Simulation summary

## HgLiK2Cl5 (Cmc21, No. 36)
r²SCAN+rVV10 results
quadrupole coupling size (Hg): 166 MHz
highest NQR line (Hg): 86.3 MHz

## AlV3O9 (C2/c), V on Al's site
r²SCAN with HSE06 band edges results
remark: further charges may be stable
transition level above valence band (+2/+1): 1.72 eV
transition level below conduction band (+2/+1): 2.18 eV
transition level above valence band (+1/0): 2.58 eV
transition level below conduction band (+1/0): 1.32 eV

## ordered Cd0.5Zn0.5O (Pna21, No. 33), hydrogen in an interstitial position (H_i), in the growth that favours it most
r²SCAN with HSE06 band edges results
formation energy with Fermi level in mid gap: -0.23 eV

## VMg2NaF8 (Cmmm, No. 65)
r²SCAN with spin–orbit coupling results
magnetic anisotropy constant: 0.097 MJ/m³
magnetic anisotropy energy: 0.085 meV per magnetic atom